DFT results

According to optB88-vdW//rev-vdW-DF2, a C5H5 overlayer on Al-terminated NiAl(100) (1.0 nm² of surface per periodic cell) (remark: not checked against measurements; a forced packing, past saturation) has a mean formation energy per adsorbate (5.0 per nm², against CH4(g) and H2(g)) of 5.07 eV and a mean formation energy per adsorbate (6.0 per nm², against CH4(g) and H2(g)) of 5.56 eV.